compound	symmetry	case	method	remark	surface energy σ [J/m^2]
Y3N2	R-3m	(11-20) surface, 3.5 Å film	hybrid DFT (HSE06)	doubtful: it includes the strain energy of another functional's geometry	0.93
BNi₂Rh₄Ti₂ (101) surface	#139	8.8 Å thick film	hybrid DFT (HSE06)	doubtful: it includes the strain energy of another functional's geometry	2.38
BCa₂Rh₆ (111) surface	#225	18.7 Å thick film	hybrid DFT (HSE06)	doubtful: it includes the strain energy of another functional's geometry	1.55
ullmannite-type BiIrTe (001) surface	-	6.5 Å thick film	DFT (r2SCAN)	-	0.82